We ran PBE0 on Sr₂Br₃F₁₃ (space group P1̄) and found that its heat of formation is -1.9 eV/atom. When Si2O (space group P63/mmc) is calculated with r²SCAN+D4, the heat of formation is -1.1 eV/atom. We ran r2SCAN on FePtSb6 (space group Pn-3) and found that its heat of formation is -0.2 eV/atom. When Fe2Co7Al2B8 (space group Immm) is calculated with r2SCAN, the heat of formation is -0.3 eV/atom. We ran r2SCAN on InWO₄ (space group Pnma) (spin polarisation off) and found that its heat of formation is -2.0 eV/atom. When KNaRuOsO6 (space group P63mc) is calculated with r²SCAN+rVV10, the heat of formation is -1.4 eV/atom. We ran r2SCAN on Cu₅Zn₄Al (space group R3̄m) and found that its heat of formation is -0.1 eV/atom. When ScNb₂B₆ (space group P6/mmm) is calculated with r2SCAN, the heat of formation is -0.9 eV/atom. In the lab, Zr3Si2 (P4/mbm) shows a formation enthalpy of -385 kJ/mol (298 K). We ran r2SCAN on Zr₃Si₂ (space group P4/mbm) and found that its heat of formation is -0.9 eV/atom. We ran r2SCAN on Si3PON5 (space group P21) and found that its heat of formation is -1.3 eV/atom. We ran r²SCAN+rVV10 on AgC₂N₃ (space group P2₁/m) and found that its heat of formation is 0.4 eV/atom. When NaPd₂PtO₆ (space group Cmmm) is calculated with r2SCAN, the heat of formation is -0.8 eV/atom.